First-principles data

With PBE, we obtain for NPdSr (space group P4$_2$/mmc) an E$_f$ of -0.51 eV atom⁻¹. Calculations on S$_3$V (space group C2/m) with r²SCAN yield an E$_f$ of -0.65 eV atom⁻¹.